With TM, we obtain for the (100) surface of Fe2Co3Ni4 in C2/m (10.0 Å film) a DOS within ~0.2 eV of E_F of 0.950 states/eV per atom, a spin polarization ratio near the Fermi energy of -65.74 % and a maximum spin magnetic moment on a single atom of 2.798 Bohr magnetons.

With GGA-PBEsol, we obtain for Y8C3Se4O in R-3m a DOS within ~0.4 eV of E_F of 0.247 states/eV per atom.

Calculations on V substituting for Mo in Mo3Te4 in R-3 (1 in 12) with r²SCAN yield a unit cell dimension a of 10.40 angstrom, a c-axis length of 11.86 angstrom, a ⟨d⟩ from the doped site to its 9 NNs of 2.743 angstrom and a per-atom volume change ΔV/V_0 of -1.111 %.

With MS0, we obtain for the (100) surface of FeCoPt in I4mm (5.3 Å film) a vacuum work function of 4.76 eV.

Calculations on WTlO4 in Cmmm with LAK yield a calculated VBM–CBM gap of 0.00 eV.

With MACE-MPA-0 (machine-learned potential), we obtain for MgZn2Se2Te in Cm a mean atomic volume of 26.8 Å^3/atom.

Calculations on a GaVO4(1 1 0) slab in Cmcm (9.2 Å thin film) with HSE03 yield a valence band maximum below the vacuum level of 4.89 eV.

Calculations on the (11-20) surface of ZnMoN2 in P63mc (5.8 Å film) with r²SCAN yield an average nearest-neighbour interatomic distance of 1.928 angstrom, a film thickness t from the outermost nuclear positions of 4.410 angstrom and a shortest interatomic distance of 1.837 angstrom.

Calculations on an α-cristobalite BeF2(0 0 1) slab (8.3 Å thin film) with r²SCAN yield an electron affinity (EA) of 1.87 eV.

With SevenNet-0 (machine-learned potential), we obtain for Ba2TaO4 in I4/mmm a mean atomic volume of 16.7 Å^3/atom.

Calculations on a neutral Pd-on-Cl antisite (Pd_Cl) in a sheet of PdCl2 (calculated in a cell of 36 atoms) with HSE yield a calculated largest gap near E_F of 1.270 eV, a calculated E_LUMO − E_HOMO of 1.270 eV, a total magnetization of the cell of 1 Bohr magnetons and a maximum spin magnetic moment on a single atom of 0.234 Bohr magnetons.

With GGA-PBEsol, we obtain for a neutral vacancy on the Pt sublattice (V_Pt) (6-fold site) in SrPt4B in P6/mmm (vs. pure elements, 36 atoms/cell) a ΔE_f of 0.84 eV.

Calculations on a WMn2Si(1 1 0) slab in Fm-3m (10.1 Å thin film) with vdW-DF2 (remark: doubtful) yield a vacuum work function of 4.98 eV.

With GGA-PBEsol, we obtain for AlB2As2Sb in P3m1 a bulk modulus B of 95 GPa.

With DFT-LDA, we obtain for a substitutional Co impurity at the Ni site (Co_Ni) (site 1 of 2) in CaNi4O8 in R-3m (substituted fraction x = 1/8) a DOS within ~0.4 eV of E_F of 0.614 states/eV per atom, a spin polarization ratio near the Fermi energy of 13.88 %, a total magnetization of the cell of 1.604 Bohr magnetons and a maximum spin magnetic moment on a single atom of 1.084 Bohr magnetons.

With GGA-PBEsol, we obtain for a cubic TaC(0 0 1) slab (11.1 Å thin film) a DOS within ~0.2 eV of E_F of 0.329 states/eV per atom.